Simulation summary

| Compound | Symmetry | Functional | net spin moment [Bohr magnetons per atom] |
|---|---|---|---|
| Tl4HgTeSe2 | Ibam | r2SCAN+rVV10 | 0.00 |